{"compound": "quartz (silicon dioxide)", "space_group": "P3221", "system": "point defect As_O, total magnetic moment 1 μB for q = +2 and 0 μB for q = +1, metastable configuration at q = +2", "method": "DFT-r2SCAN", "remark": "the spin is unsure; a lower state was found; from an extrapolated curve; such values missed their lab check", "relaxation energy (charge +2, from the geometry of charge +1) [eV]": 1.18, "Huang Rhys factor (charge +2, from the geometry of charge +1)": 51}